Formula	Symmetry	System	Method	Seebeck coefficient at 300 K (doping 1e+18 per cm³) [μV/K]	Seebeck coefficient at 300 K (doping 1e+19 per cm³) [μV/K]	Seebeck coefficient at 300 K (doping 1e+20 per cm³) [μV/K]
YAsS	Pnma, #62	holes	HSE06+SOC	-36	118	15